Calculated properties

## Ba3NF3 (#11), substitutional As impurity at the N site, substituted fraction x = 1/4
r2SCAN+D3(BJ) results
calculated largest energy gap near the Fermi level: 1.446 eV
calculated HOMO-LUMO gap: 1.446 eV